Computed values

SiHMe3 adsorbed on bare TiN(100), coverage 0.86 per nm², intact by r2SCAN+rVV10 => shortest H-Ti bond length between adsorbate and surface 2.07 angstrom, maximum change in Si–H bond length upon adsorption 0.012 angstrom